DFT results

## one Ta atom adsorbed on the Al(111) slab with an applied equibiaxial tensile strain of 3%
RPBE results
remark: not checked against measurements
adatom migration barrier for hopping in the most favourable direction: 0.453 eV
surface exchange barrier: 0.099 eV

## a single Ag adatom on Ru(0001) under 3% of biaxial compression
RPBE results
remark: not checked against measurements
adatom migration barrier for hopping in the most favourable direction: 0.051 eV

## one Ti atom adsorbed on the Cu(100) slab with an applied equibiaxial tensile strain of 3%
DFT (PBEsol) results
remark: not checked against measurements
adatom migration barrier for hopping in the most favourable direction: 0.575 eV
surface exchange barrier: 0.396 eV

## a single Mg adatom on bare β-Mo2N(001)
rev-vdW-DF2 results
remark: the same calculation in r2SCAN+rVV10 missed its lab check on barriers
adatom migration barrier for hopping in the most favourable direction: 0.363 eV

## isolated O adatom on Ta(100)
RPBE results
remark: the same calculation in r2SCAN+rVV10 missed its lab check on barriers
adatom migration barrier for hopping in the most favourable direction: 0.273 eV

## individual O atom on an uncovered TiC(100) substrate
r²SCAN+rVV10 results
remark: this method missed its lab check on barriers
adatom migration barrier for hopping in the most favourable direction: 1.448 eV

## individual Ti adatom on the TiN(111) slab whose next-layer N sites are saturated with adsorbed NH
RPBE results
remark: the same calculation in r2SCAN+rVV10 missed its lab check on barriers; it has partly or wholly broken a bond of the surface; an idealized termination
adatom migration barrier for hopping in the most favourable direction: 1.420 eV

## a single Au adatom on W(100)
DFT (PBEsol) results
remark: the same calculation in r2SCAN+rVV10 missed its lab check on barriers
adatom migration barrier for hopping in the most favourable direction: 0.514 eV
hopping barrier in the direction with the second-lowest diffusion barrier: 0.553 eV

## one Cu atom adsorbed on the Ag(111) slab with an applied equibiaxial tensile strain of 3%
RPBE results
remark: not checked against measurements
adatom migration barrier for hopping in the most favourable direction: 0.072 eV

## one nickel atom adsorbed on a 1T-phase PtS₂ monolayer
HSE06//r²SCAN+rVV10 results
remark: the same calculation in r2SCAN+rVV10 missed its lab check on barriers
adatom migration barrier for hopping in the most favourable direction: 0.182 eV

## one phosphorus atom adsorbed on a 1T-phase HfS₂ monolayer
r²SCAN+rVV10 results
remark: this method missed its lab check on barriers
adatom migration barrier for hopping in the most favourable direction: 0.448 eV

## isolated Mo atom adsorbed on graphene at +1.5% biaxial strain
DFT (PBEsol) results
remark: the same calculation in r2SCAN+rVV10 missed its lab check on barriers; assumes that the spin changes freely along the path; functionals disagree on its spin
adatom migration barrier for hopping in the most favourable direction: 0.531 eV

## individual B atom on an uncovered RuAl(110) substrate
rev-vdW-DF2 results
remark: the same calculation in r2SCAN+rVV10 missed its lab check on barriers
adatom migration barrier for hopping in the most favourable direction: 1.691 eV

## isolated Ta adatom on Mo(100)
DFT (PBEsol) results
remark: the same calculation in r2SCAN+rVV10 missed its lab check on barriers; the search for paths was incomplete
adatom migration barrier for hopping in the most favourable direction: 1.308 eV
surface exchange barrier: 1.534 eV

## lone titanium adatom on monolayer WSe₂
r²SCAN+rVV10 results
remark: this method missed its lab check on barriers; the search for paths was incomplete
adatom migration barrier for hopping in the most favourable direction: 0.294 eV

## isolated Sn adatom on Zn(0001)
r²SCAN+rVV10 results
remark: this method missed its lab check on barriers
adatom migration barrier for hopping in the most favourable direction: 0.071 eV

## single Bi adatom on bare CoSi2(111), ending in a Si-Co-Si trilayer
rev-vdW-DF2 results
remark: the same calculation in r2SCAN+rVV10 missed its lab check on barriers
adatom migration barrier for hopping in the most favourable direction: 0.582 eV

## a single Na adatom on Ge(100)-(2×1), with one H on each dimer atom
rev-vdW-DF2 results
remark: the same calculation in r2SCAN+rVV10 missed its lab check on barriers; it lies within the top layers, so is no ordinary adatom
adatom migration barrier for hopping in the most favourable direction: 0.057 eV
hopping barrier in the direction with the second-lowest diffusion barrier: 0.325 eV

## isolated Al adatom on Pd(100)
DFT (PBEsol) results
remark: the same calculation in r2SCAN+rVV10 missed its lab check on barriers
adatom migration barrier for hopping in the most favourable direction: 1.220 eV
surface exchange barrier: 0.633 eV

## single Zn adatom on Si(100)-(2×1), with one OH and one H on each dimer, and every OH on the same side of the row
r²SCAN+rVV10 results
remark: this method missed its lab check on barriers; the adatom is only metastable, as it can react with the surface
adatom migration barrier for hopping in the most favourable direction: 0.221 eV

## a single O adatom on Ir(110)
RPBE results
remark: the same calculation in r2SCAN+rVV10 missed its lab check on barriers
adatom migration barrier for hopping in the most favourable direction: 0.678 eV
hopping barrier in the direction with the second-lowest diffusion barrier: 1.098 eV

## a single S adatom on Rh(111)
r²SCAN+rVV10 results
remark: this method missed its lab check on barriers; the slab's magnetism may be an artefact
adatom migration barrier for hopping in the most favourable direction: 0.502 eV

## isolated Pt adatom on Au(100)
r²SCAN+rVV10 results
remark: this method missed its lab check on barriers
adatom migration barrier for hopping in the most favourable direction: 1.267 eV
surface exchange barrier: 0.201 eV

## one Au atom adsorbed on the Pt(111) slab with an applied equibiaxial tensile strain of 1.5%
RPBE results
remark: not checked against measurements
adatom migration barrier for hopping in the most favourable direction: 0.195 eV

## isolated Pd adatom on Re(0001)
r²SCAN+rVV10 results
remark: this method missed its lab check on barriers
adatom migration barrier for hopping in the most favourable direction: 0.365 eV

## a single Cr adatom on Ti(0001)
DFT (PBEsol) results
remark: the same calculation in r2SCAN+rVV10 missed its lab check on barriers; the program warned about an electronic state
adatom migration barrier for hopping in the most favourable direction: 0.066 eV

## isolated Al adatom on Nb(100)
r²SCAN+rVV10 results
remark: this method missed its lab check on barriers
adatom migration barrier for hopping in the most favourable direction: 1.216 eV
surface exchange barrier: 1.398 eV